r2SCAN+rVV10 run on hydrogenated amorphous SiCN with 39 atomic percent hydrogen (simulated as Si36N22C28H54), reaction Si-C + H2 → Si-H + H-C of one molecule with one Si-C bond, at one 1.85 Å bond picked as typical, with the attacked Si bonded to 1 H, 1 N and 2 C, and the leaving C to 1 H and 3 Si at angles of 106°, 110° and 116° to the bond, in the product (remark: the glass is a bond-switching model) finished: d(Si–C) between the attacked and leaving atoms = 2.89 Å, distance from the molecule-derived attacking H to the attacked Si site = 1.48 Å, d(H_attacking–H_transferred) = 2.07 Å, internuclear distance r from the migrating H to the leaving-group C = 1.08 Å
r2SCAN+rVV10 run on hydrogenated amorphous silicon carbide (SiC:H) with 42% H (modelled as Si40C44H60), reaction Si-C + H2 → Si-H + H-C of one molecule with one Si-C bond, at one 2.1 Å bond picked for a low product, with the attacked Si bonded to 4 C, and the leaving C to 4 Si at angles of 98°, 109° and 128° to the bond, with the molecule beside it, before it reacts (remark: the glass is a bond-switching model) finished: d(Si–C) between the attacked and leaving atoms = 2.09 Å, distance from the molecule-derived attacking H to the attacked Si site = 3.06 Å, d(H_attacking–H_transferred) = 0.74 Å, internuclear distance r from the migrating H to the leaving-group C = 3.82 Å